First-principles data

When an O atom (bonded to 2 In, 1 Ga and 1 Zn; 2.85 Å from the defect) at an O vacancy holding one H (charge +1; as H on metal; the missing O was bonded to 2 Ga and 1 Zn; nearest metals Ga at 1.8 Å, Ga at 2.1 Å, Zn at 2.7 Å, In at 3.6 Å and In at 3.9 Å) in InGaZnO4 (amorphous, low density, 5.24 g/cm³) is calculated with LAK on r2SCAN geometries (remark: such values missed their lab check; a learned potential made the glass), the NQCC C_Q for ¹⁷O is 2.23 MHz.